DFT results

[GGA-PBEsol] HfCo2Ge2 [I4/mmm]: electronic DOS in a window of about ±0.4 eV centered on the Fermi energy = 0.676 states/eV per atom, highest Γ-point phonon frequency of the simulation cell = 357.4 1/cm
[GGA-PBEsol] RhCr [P4/mmm]: electronic DOS in a window of about ±0.4 eV centered on the Fermi energy = 1.075 states/eV per atom
[r²SCAN] MoNb4 [P-1]: electronic DOS in a window of about ±0.4 eV centered on the Fermi energy = 1.092 states/eV per atom
[r2SCAN+SOC] W3Mo3Nb2Ta4 [I4/mmm]: electronic DOS in a window of about ±0.4 eV centered on the Fermi energy = 0.732 states/eV per atom
[r²SCAN] PdCu5Ir4 [P2/m]: electronic DOS in a window of about ±0.4 eV centered on the Fermi energy = 0.664 states/eV per atom, highest Γ-point phonon frequency of the simulation cell = 250.8 1/cm, alloy formation enthalpy from the R-3m parent compounds Ir2Pd3 and Ir2Cu3 = -35.22 meV atom⁻¹
[GGA-PBEsol] AlRu2Fe [R-3m]: electronic DOS in a window of about ±0.4 eV centered on the Fermi energy = 0.713 states/eV per atom, shear modulus (VRH average) = 122.2 GPa, Hill-averaged Young's modulus = 313.5 GPa, c11 = 424.2 GPa, c12 = 158.9 GPa, c13 = 138.9 GPa
[GGA-PBEsol] MnTa4 [P-1]: electronic DOS in a window of about ±0.4 eV centered on the Fermi energy = 0.831 states/eV per atom, highest Γ-point phonon frequency of the simulation cell = 228.7 1/cm
[HSE] GaPt2Mg2 [C2/m]: electronic DOS in a window of about ±0.4 eV centered on the Fermi energy = 0.271 states/eV per atom
[GGA-PBEsol] Pt2Pd6Zr [Immm]: electronic DOS in a window of about ±0.4 eV centered on the Fermi energy = 0.874 states/eV per atom, shear modulus (VRH average) = 76.02 GPa, Hill-averaged Young's modulus = 204.2 GPa, highest Γ-point phonon frequency of the simulation cell = 206.8 1/cm, alloy formation enthalpy from the I4/mmm parent compounds ZrPt8 and ZrPd8 = -7.291 meV atom⁻¹, Poisson's ratio (Voigt–Reuss–Hill average) = 0.343
[TPSS] SnAu2Ag2Sb [P4mm]: electronic DOS in a window of about ±0.4 eV centered on the Fermi energy = 0.320 states/eV per atom
[r2SCAN+SOC] In4ScLuS8 [C2/m], (010) plane strained biaxially by -3%, remaining dimensions unchanged: electronic DOS in a window of about ±0.4 eV centered on the Fermi energy = 0.364 states/eV per atom, strain energy = 19.05 meV atom⁻¹, average in-plane stress (tensile positive) = -4.528 GPa
[r²SCAN] CrNi2Pd [P4/mmm]: electronic DOS in a window of about ±0.4 eV centered on the Fermi energy = 1.132 states/eV per atom, spin polarization P close to the Fermi level = 75.91 %, highest Γ-point phonon frequency of the simulation cell = 285.5 1/cm, maximum spin magnetic moment on a single atom = 3.033 μB
[BLYP] Cu3Rh2IrMg6 [C2/m], at a pressure of 12 GPa: electronic DOS in a window of about ±0.4 eV centered on the Fermi energy = 0.323 states/eV per atom
[OFR2] WMo5C6 [P-6m2]: electronic DOS in a window of about ±0.4 eV centered on the Fermi energy = 0.218 states/eV per atom
[LDA] RhPt2Al3 [P4/mmm]: electronic DOS in a window of about ±0.4 eV centered on the Fermi energy = 0.402 states/eV per atom
[r2SCAN+SOC] AuK2Br2Cl2 [Cmmm] (remark: doubtful: a missing or small moment may come from starting with too little spin, or none): electronic DOS in a window of about ±0.4 eV centered on the Fermi energy = 0.330 states/eV per atom
[HSE] AlMo5 [P2/m]: electronic DOS in a window of about ±0.4 eV centered on the Fermi energy = 0.679 states/eV per atom
[GGA-PBEsol] Mn2VNb [Cmmm] (remark: doubtful: it relaxed to a cell whose proportions differ from the given one's by over 8%): electronic DOS in a window of about ±0.4 eV centered on the Fermi energy = 0.557 states/eV per atom
[HSE12] alpha-zirconium: electronic DOS in a window of about ±0.4 eV centered on the Fermi energy = 0.579 states/eV per atom
[PBEsol+SOC] In2RhCoO8 [P-1]: electronic DOS in a window of about ±0.4 eV centered on the Fermi energy = 0.629 states/eV per atom, maximum spin magnetic moment on a single atom = 0.893 μB, largest absolute orbital contribution to an atom's magnetic moment = 0.034 μB
[GGA-PBEsol] Au3Nb4 [P6/mmm]: electronic DOS in a window of about ±0.4 eV centered on the Fermi energy = 0.918 states/eV per atom
[rev-vdW-DF2] ordered Hf0.75Zr0.25Se1.25Te0.75 [P3m1]: electronic DOS in a window of about ±0.4 eV centered on the Fermi energy = 0.230 states/eV per atom
[LAK] ordered CaHf0.5Zr0.5SbP [P2/m]: electronic DOS in a window of about ±0.4 eV centered on the Fermi energy = 0.145 states/eV per atom
[TM] Co3Fe3TiTa2Si3 [Imm2]: electronic DOS in a window of about ±0.4 eV centered on the Fermi energy = 0.366 states/eV per atom, spin polarization P close to the Fermi level = 93.25 %, maximum spin magnetic moment on a single atom = 0.969 μB
[LDA] Ga5Al3N7Sb [P3m1]: electronic DOS in a window of about ±0.4 eV centered on the Fermi energy = 0.077 states/eV per atom
[HSE] Zn3Pd3Mg5Y [Imm2]: electronic DOS in a window of about ±0.4 eV centered on the Fermi energy = 0.328 states/eV per atom
[AM05] PtCoY2C [P4/mmm]: electronic DOS in a window of about ±0.4 eV centered on the Fermi energy = 0.497 states/eV per atom
[MGGAC] GaCr4 [I4/m]: electronic DOS in a window of about ±0.4 eV centered on the Fermi energy = 0.629 states/eV per atom
[GGA-PBEsol] IrNiLa2 [Cm]: electronic DOS in a window of about ±0.4 eV centered on the Fermi energy = 1.031 states/eV per atom, highest Γ-point phonon frequency of the simulation cell = 269.2 1/cm, alloy formation enthalpy from the R-3m parent compounds LaIr and LaNi = -46.23 meV atom⁻¹
[HISS] Co2LiGe [I4/mmm]: electronic DOS in a window of about ±0.4 eV centered on the Fermi energy = 0.229 states/eV per atom
[HSE] Ta2Fe3Ni [R-3m]: electronic DOS in a window of about ±0.4 eV centered on the Fermi energy = 0.668 states/eV per atom, spin polarization P close to the Fermi level = 11.58 %, maximum spin magnetic moment on a single atom = 3.183 μB
[HSE] InRh2Nb2 [I4/mmm] (remark: doubtful: it relaxed to a cell whose proportions differ from the given one's by over 8%): electronic DOS in a window of about ±0.4 eV centered on the Fermi energy = 0.486 states/eV per atom, highest Γ-point phonon frequency of the simulation cell = 277.2 1/cm